crystal; space group; method; result
trigonal Rb3P2Br9; P-3m1, #164; r²SCAN+rVV10 shifted to the HSE06 gap; "RI (long-wavelength limit) 2.34; electronic dielectric constant 5.50; n at 589 nm 2.82; static electronic birefringence 0.012; 589 nm birefringence 0.144; direct absorption onset at α = 1 μm⁻¹ 2.08 eV"
orthorhombic SnCuLaS3; Pnma, #62; r²SCAN shifted to the HSE06 gap; "RI (long-wavelength limit) 3.09; electronic dielectric constant 9.55; n at 589 nm 3.58; static electronic birefringence 0.316; 589 nm birefringence 0.662; direct absorption onset at α = 1 μm⁻¹ 1.51 eV"
monoclinic Mn2NaKF6; Cm, #8; r²SCAN+U shifted to the HSE06 gap; "RI (long-wavelength limit) 1.46; electronic dielectric constant 2.13; n at 589 nm 1.47; static electronic birefringence 0.004; 589 nm birefringence 0.004; Abbe number 72"
monoclinic GdNa3I2Br4; C2, #5; r²SCAN+rVV10 shifted to the HSE06 gap; "RI (long-wavelength limit) 1.76; electronic dielectric constant 3.10; n at 589 nm 1.79; static electronic birefringence 0.022; 589 nm birefringence 0.026; Abbe number 33"